With RPBE + defect scattering theory, we obtain for Pt2Si in I4/mmm (remark: not checked against measurements; this defect holds the excess only below a site fraction of about 2e-02 at 400 °C; spin-orbit coupling would change it) a residual resistivity per at.% excess Si in the dilute limit, with Pt vacancies as the compensating defect of 20.9 μΩ cm.

Calculations on LuSi in Cmcm with PBEsol + defect scattering theory (remark: not checked against measurements; this defect holds the excess only above a site fraction of about 2e-15 at 400 °C) yield a dilute-limit defect resistivity per 1 at.% Si excess, compensated by off-center Si substituting for Lu of 42.8 μΩ cm.